DFT results

At the GGA-PBEsol level, AgNa3H4O4 (Cm, no. 8) (ε_[010] = -1.5%, uniaxial) (remark: doubtful) shows a hole effective mass mh* harmonically averaged over directions of 2.598 m_e.